We ran RPBE on rescaled r²SCAN geometries on vacancy-trapped iodine in Cu (copper) in Fm-3m, #225 (I next to 12 Cu) (remark: not checked against measurements; the small cell strains the interstitial, raising its energy) and found that its interstitial I–vacancy binding energy without zero-point correction (positive = attractive) is 3.78 eV and its I–vacancy binding energy (relative to interstitial I, positive for attraction, with r2SCAN ZPE correction) is 3.78 eV.